First-principles data

Nb2N (P-31m), C bound to the N vacancy, minimum-energy V_N site, C neighbors: 6 Nb by PBEsol on rescaled r²SCAN geometries (remark: not checked against measurements; the lowest interstitial has a host atom off its site, which may take a high barrier to reach; in the undisturbed crystal it would dissolve less, bind to vacancies more strongly and perhaps move faster) => interstitial C–vacancy binding energy without zero-point correction (positive = attractive) 1.99 eV, zero-point-corrected vacancy binding energy E_bind of interstitial C (ZPE from r2SCAN, positive when binding is favorable) 1.99 eV
TiCo (Pm-3m), C bound to the Co vacancy, 2 Co and 4 Ti around the carbon atom by RPBE on rescaled r²SCAN geometries (remark: not checked against measurements; run without spin, though r2SCAN and PBEsol would make the crystal ferromagnetic; a site further from the vacancy may bind it more) => interstitial C–vacancy binding energy without zero-point correction (positive = attractive) -0.11 eV, zero-point-corrected vacancy binding energy E_bind of interstitial C (ZPE from r2SCAN, positive when binding is favorable) -0.11 eV